DFT results

With r2SCAN, we obtain for La3Ni4P4O2 [I4/mmm, tetragonal] a magnetic moment of 0.00 Bohr magnetons per atom.

With PBE, we obtain for BaOsPdAs2 [I4/mmm] a magnetic moment of 0.00 Bohr magnetons per atom.

Calculations on K2Hg6S7 [P-421m, tetragonal] with HSEsol yield a magnetic moment of 0.00 Bohr magnetons per atom.

With r2SCAN, we obtain for KPbVO4 [Ama2, orthorhombic] a magnetic moment of 0.00 Bohr magnetons per atom.

With HSE06, we obtain for Hg3Re2O8S2 [I213, cubic] a magnetic moment of 0.00 Bohr magnetons per atom.

With r2SCAN, we obtain for NiAlGe [F-43m] a magnetic moment of 0.00 Bohr magnetons per atom.

Calculations on nickel cobalt sulfide [Imma, orthorhombic] with PBEsol yield a magnetic moment of 0.00 Bohr magnetons per atom.

Calculations on BiMnTe2I [C2/m, monoclinic] with r2SCAN+rVV10 yield a magnetic moment of 0.00 Bohr magnetons per atom.

With HSEsol, we obtain for K3CuS2 [P42/mcm] a magnetic moment of 0.00 Bohr magnetons per atom.

With r2SCAN+rVV10, we obtain for HfSe5 [Cmcm, orthorhombic] a magnetic moment of 0.00 Bohr magnetons per atom.

With r2SCAN, we obtain for SrMg2 [Fd-3m] a magnetic moment of 0.00 Bohr magnetons per atom.

With r2SCAN, we obtain for cesium tetrachlorocobaltate [Pnma, orthorhombic] a magnetic moment of 0.00 Bohr magnetons per atom.

Calculations on cesium arsenide [Fm-3m, cubic] with r2SCAN+rVV10 yield a magnetic moment of 0.00 Bohr magnetons per atom.

With r2SCAN+rVV10, we obtain for cesium hexachlorocerate(IV) [Fm-3m, cubic] a magnetic moment of 0.00 Bohr magnetons per atom.

With r2SCAN+rVV10, we obtain for Mg7Fe4O8(OH)10 [P-3m1, trigonal] a magnetic moment of 0.00 Bohr magnetons per atom.

With r2SCAN, we obtain for CaO2 [P21/c] a magnetic moment of 0.00 Bohr magnetons per atom.